{"compound": "rhombohedral BaCoC2O6", "space_group": "R-3m", "system": "spin-unpolarized", "method": "HSE06", "remark": "doubtful: the cells may be in different spin or electronic states, so their differences needn't come from the stated change", "calculated band gap [eV]": 0.00}
{"compound": "orthorhombic carbon dioxide (CO2)", "space_group": "Cmce", "method": "HISS", "calculated band gap [eV]": 9.46}
{"compound": "NbCu7", "space_group": "Fm-3m", "method": "OFR2", "calculated band gap [eV]": 0.00}
{"compound": "Ti3Al", "space_group": "Pm-3n", "system": "on the lattice of V3Al", "method": "HSE06", "calculated band gap [eV]": 0.00, "experimental value": "unstrained Ti3Al (P63/mmc): band gap 0 eV (metallic, no gap)"}